Simulation summary

Mg4SeO3 [Pm-3m] by PET-OMAD-S (machine-learned potential) (remark: doubtful: the cell and its end members may not have kept one structure) -> energy of mixing from MgO and MgSe in the Fm-3m structure 508.7 meV/atom